With r2SCAN+rVV10, we obtain for the (110) face of CrNb [Pm-3m, cubic] (slab thickness = 10.8 Å) a work function of 4.67 eV.
With PBEsol, we obtain for a neutral K monovacancy (4-fold site) in IrK3LiO4 [C2/c, monoclinic] (36-atom cell, chemical potentials of the pure elements) a defect formation energy of 2.02 eV.
With MACE-MPA-0 (machine-learned potential), we obtain for a neutral Ge monovacancy in Ba4GeP [P4/mmm, tetragonal] (24-atom cell, chemical potentials of the pure elements) a defect formation energy of 2.28 eV.
With r2SCAN, we obtain for a neutral Al interstitial in Sr2Ga3Al [P-6m2] (24-atom cell) a largest shift of a host atom of 0.991 Å.
Calculations on a neutral Te interstitial in Sn4S6SeTe [R3m] (24-atom cell, from the pure elements) with AM05 (remark: doubtful: it includes the strain energy of another functional's geometry) yield a defect formation energy of 1.01 eV.
Calculations on Li2BaAsP [Fmm2] with r2SCANh (remark: doubtful) yield a calculated band gap of 1.02 eV.
With PBEsol, we obtain for the (110) surface of Hf2TaNi [P4/mmm] (6.6 Å film) a density of states within about 0.2 eV of the Fermi level of 0.945 states/eV per atom.
Calculations on a Ga dopant on a Sn site in NiAs-type CuSn [P63/mmc, hexagonal] (1 out of 16) with PBEsol yield a density of states within about 0.4 eV of the Fermi level of 0.292 states/eV per atom.